L11 PtAg (R-3m) by DFT-r2SCAN => average volume per atom 16.1 Å3/atom
VHfO4 (P4/mmm, tetragonal) by WC => electronic density of states near the Fermi level (within about 0.2 eV) 0.382 states/eV per atom, spin polarisation near the Fermi level 100 %, largest atomic spin magnetic moment 1.016 μB
antifluorite PbMg2, under uniaxial strain of -1% in the [110] direction by PET-OMat-S (machine-learned potential) (remark: without LO-TO splitting) => maximum zone-center phonon frequency (no LO-TO splitting) 199 1/cm
L12 Ni3Fe (Pm-3m), -3% biaxial strain in the (001) plane by DFT-r2SCAN => total DOS at the Fermi energy 0.612 states/eV per atom, mean Fermi speed 3.967 10⁵ m/s, spin polarisation near the Fermi level -57.21 %, largest atomic spin magnetic moment 3.137 μB, energy difference ΔE with respect to the unstrained lattice 19.20 meV/atom, mean biaxial stress (tension positive) -10.34 GPa [experiment: unstrained Ni3Fe (Cu3Au type (L1_2), Pm-3m): ordered moment = 2.97 μB (for Fe, 298 K, neutron diffraction and magnetization)]